Calculated properties

At the ωB97M-V//PBE0-D3(BJ) in PySCF level, the gas-phase reaction Hf(iPr)(OMe)3 → HfH(OMe)3 + propene (remark: not checked against measurements) shows a ΔH‡_298K for a single step of 145.5 kJ mol⁻¹. According to ωB97M(2)//PBE0-D3(BJ), the gas-phase reaction GaH3 + NH3 → GaH2(NH2) + H2 (remark: not checked against measurements; the barrier from the reactants' complex may be much higher) has an enthalpy of activation at 298 K (one step, relative to separated reactants) of 65.1 kJ mol⁻¹.